Calculated properties

Calculations on the fifth transition state in the aqueous cleavage of the Si-N bond of Si(CH3)(NH2)2-NHSiH3 (a cluster model of SiCN) by H2F3⁻ (3 further explicit waters, etchant at 1 mol/L, associative path; at this point: H transfer) with B3LYP-D4/C-PCM yield an internuclear distance of the scissile Si–N bond to the leaving group of 2.033 Å and an absolute value of the imaginary frequency of 968 cm⁻¹.
Calculations on Pd migration by the vacancy mechanism in ScAl (space group Pm-3m) (on Al's site, paired with a vacancy of Al) with RPBE on r2SCAN geometries (remark: not checked against measurements) yield an impurity–vacancy binding energy (positive if attractive) of 0.17 eV.
With HSE06 on r2SCAN geometries, we obtain for an O atom (bonded to 2 Ga and 1 Zn; 2.56 Å from the defect) at interstitial H (charge +1; as a hydroxyl; nearest metals Ga at 2.5 Å, Ga at 2.6 Å, Ga at 2.7 Å, Zn at 2.9 Å and Ga at 2.9 Å) in amorphous Ga-Zn oxide (Ga:Zn = 2:1) (remark: such values missed their lab check; a learned potential made the glass; includes a lasting rearrangement of the glass) a nuclear quadrupole coupling constant C_Q of ¹⁷O of 5.33 MHz.
Calculations on a (111) superlattice of perovskite CaTiO3 and CaHfO3 (3 and 1 cation planes in turn, stress-free, space group P21/c, pseudocubic axes a ≤ b ≤ c, single domain at 0 K and fixed strain) with r2SCAN+rVV10 with PBEsol's Born charges and ε∞ (remark: this method missed its lab check; r2SCAN+rVV10 overestimates undoped CaTiO3's permittivity) yield a Tr(ε$_{static}$)/3 of 112, a total (electronic + ionic) out-of-plane dielectric constant of 89.4, a static ε$_r$ (E ∥ a) of 102, a static ε$_r$ along b of 116 and a c-axis static dielectric constant of 116.
With DFT (r2SCAN), we obtain for Ga/Gd co-substituted wurtzite AlN with cation-site fractions of 12.5% Ga and 12.5% Gd (cell relaxed to zero stress, single Al$_{36}$Ga$_6$Gd$_6$N$_{48}$ SQS, all units switched together via the layered hexagonal phase) (remark: the same calculation in r2SCAN+rVV10 missed its lab check; real films switch at far lower fields) an ideal coercive field from the steepest point of the switching energy profile, forward of 31.3 MV/cm and an intrinsic coercive field for backward switching, from the steepest slope of the energy path of 31.7 MV/cm.
Calculations on a Si atom (bonded to C and 3 Cl) of intact adsorbed SiMeCl3 on Mo(110) (clean surface) (coverage 0.89 × 10¹⁴ cm⁻²) with PBEsol ΔSCF on r2SCAN+rVV10 geometries (remark: its lab check passed, but had no case like this; at best metastable, as a reacted form is lower) yield a Si 2p3/2 binding energy (referenced to the Fermi level, calibrated to one measured line) of 102.75 eV.
With RPBE//r2SCAN+rVV10, we obtain for the reaction O-H* + InCl3 → O-InCl2* + HCl (first ligand exchange) on hydroxylated wurtzite ZnO(0001), with 5.6 bridging OH per nm² (1.08 nm² cell) (remark: not checked against measurements; the polar slab has an unscreened field) a ΔE from infinitely separated reactants to infinitely separated products of -0.24 eV, an E(adsorbed products before desorption) − E(separated reactants) of -0.23 eV and a desorption energy E$_{des}$ of the gaseous product of -0.01 eV.
With rev-vdW-DF2, we obtain for an ordered monolayer of the thiol C12H23F3S (R-SH → RS* + ½ H2, R = 12,12,12-trifluorododecyl) on unmodified platinum (111) (molecular coverage 3.75 nm⁻², 1 per periodic cell) (remark: this kind of calculation missed its lab check; such tilts were far too large) a chain tilt angle from the surface normal of 47 deg.